Simulation summary

r2SCAN gives AcThBiTe [P4/mmm] a mean atomic volume of 35.9 Å³ per atom.

r2SCAN+rVV10 predicts that LiInSnTe4 [I-4] has a mean atomic volume of 34.1 Å³ per atom.

r2SCAN+rVV10 predicts that In4SnS4 [Pa-3] has a mean atomic volume of 26.6 Å³ per atom.

r2SCAN+rVV10 gives lithium trifluoroberyllate [Ama2] a mean atomic volume of 13.1 Å³ per atom.